Compound, Space group, Case, Functional, Remark, Result
(001)-oriented Mg3WN3 surface, "Cmcm, #63", 4.4 Å thick film, DFT-r2SCAN, -, ionization energy 2.93 eV
(010)-oriented MoAs2 surface, "C2/m, #12", 4.9 Å thick film, DFT (LDA), -, work function 4.80 eV
LaScB2O6, "R-3, #148", "Ba on the La site, substitution level 1/4", DFT-HSE06, -, computed widest gap near the Fermi level 6.335 eV; computed gap between filled and empty levels 0.000 eV; net spin moment of the cell 1 μB; largest spin moment on one atom 0.090 μB
Cu4Ag4Al, "Cm, #8", -, DFT-HSE06, -, volume 14.9 Å³ per atom
Hf3S4Te2, "P3m1, #156", "neutral Hf-site vacancy (site 2 of 3), relative to the pure elements, supercell of 36 atoms", rev-vdW-DF2, doubtful: it includes the strain energy of another functional's geometry, formation energy 7.57 eV
Pb2SnSTeSe, "Cm, #8", -, DFT-HSE06, -, volume 30.0 Å³ per atom
(001)-oriented BiMnO3 surface, "Pnma, #62", 8.1 Å thick film, DFT-HSE06, -, ionization energy 5.55 eV
ZnGa4GeN6, "Cm, #8", "neutral Ga-site vacancy (site 2 of 2), simulation box of 36 atoms", DFT-r2SCAN, -, net spin moment of the cell 3 μB; largest spin moment on one atom 0.660 μB
MgAu6Zn5, "C2/m, #12", "neutral Zn-site vacancy (site 1 of 3), relative to the pure elements, supercell of 24 atoms", DFT-PBEsol, -, formation energy 0.71 eV
CrFe2Pd8, C2/m, "(001) surface, 11.6 Å film", rMS-RPBEl, not the ground state, work function 4.23 eV
Ag3AsS4, "I-42m, #121", -, DFT-HSE06, doubtful, hole mass (harmonic mean over directions) 0.913 m_e
VCr2Pt8, "Immm, #71", -, DFT-HSE06, -, magnetic moment 0.64 μB per atom
RhTeBr, "C2/m, #12", "isolated sheet, 2-layer", r2SCAN+D3(BJ)-ATM, -, ionization energy 5.45 eV
(100)-oriented CsK2CdF5 surface, "Immm, #71", 8.7 Å thick film, DFT (LDA), doubtful: it includes the strain energy of another functional's geometry, surface energy 0.36 J/m²
HfCoGe, "P-62c, #190", "Ir on the Co site (next to 6 Ge and 3 Hf), substitution level 1/12", DFT-PBEsol, -, lattice constant a 6.652 Å; lattice constant c 6.977 Å; mean distance from the doped site to its 9 nearest neighbours 2.605 Å; change in volume per atom 1.343 %
Cs2NaTiBr6, Fm-3m, -, DFT-r2SCAN, -, lattice constant a 10.99 Å; density 4.084 g/cm³; mean distance to the nearest neighbour 2.881 Å; shortest distance between two atoms 2.590 Å
Hg3SeTe2, P3m1, "neutral Hg-on-Se antisite (site 2 of 2), 36-atom cell", M06-SX, -, largest spin moment on one atom 0.000 μB
In3Ga3STe5, -, "neutral Ga vacancy (next to 1 In and 3 Te) in a sheet, 60-atom cell", DFT (LDA), doubtful, electron affinity 5.16 eV
Au2Zn2In, "I4/mmm, #139", "neutral In-site vacancy, simulation box of 25 atoms", DFT-HSE06, -, density of states within about 0.4 eV of the Fermi level 0.264 states/eV per atom
Al2Te5, "C2/m, #12", -, PET-OMat-S+D3(BJ) (machine-learned potential), -, volume 31.2 Å³ per atom
L12 Ni3Fe, "Pm-3m, #221", "Ga on the Ni site, substitution level 1/24", r2SCAN+rVV10, doubtful: it includes the strain energy of another functional's geometry, substitution energy -0.15 eV
(100)-oriented Hg2ZnSTe2 surface, "I-4m2, #119", 8.7 Å thick film, r2SCAN+D3(BJ)-ATM, -, electron affinity 4.35 eV
Sn2BiSbSe5, "Cm, #8", -, DFT-PBEsol, -, computed band gap 0.00 eV
SrZn, -, "(001)-oriented film, ca. 12 Å thick", optPBE-vdW, -, density of states within about 0.2 eV of the Fermi level 0.936 states/eV per atom
(001)-oriented BaSn2O3 surface, "Imma, #74", 15.4 Å thick film, LAK, -, electron affinity 3.09 eV
CrTiSiN, "R3m, #160", -, DFT-HSE06, doubtful: it includes the strain energy of another functional's geometry, formation energy -0.66 eV per atom
(100)-oriented BaAg2Sn2 surface, "I4/mmm, #139", 7.2 Å thick film, DFT-r2SCAN, -, density of states within about 0.2 eV of the Fermi level 0.573 states/eV per atom
Sc3Hf9Al22Ga2, P1, middle pair, DFT-PBEsol, doubtful: the reference from which the result counts may be unsound, interaction energy of the pair (negative for attraction) -0.009 eV
TiV2NbO8, "Pm, #6", -, DFT-r2SCAN, doubtful: it includes the strain energy of another functional's geometry, formation energy -2.75 eV per atom
ordered WS1.5Te0.5, "P3m1, #156", -, DFT-PBEsol, -, computed gap between filled and empty levels 0.000 eV
ordered Bi2Sn0.5Si0.5O5, "Cm, #8", -, SCAN, -, electron effective mass 0.68 electron masses
(110)-oriented IrRhZnSi surface, "F-43m, #216", 8.4 Å thick film, DFT-HSE06, -, computed band gap 0.00 eV